First-principles data

Sr$_{2}$TaNO$_{3}$ (space group Immm), +3% biaxial strain in the (001) plane by HSE06 → computed min. direct gap 1.789 eV, E$_{strained}$ − E$_{unstrained}$ 23.82 meV/atom, mean biaxial stress (tension positive) 8.311 GPa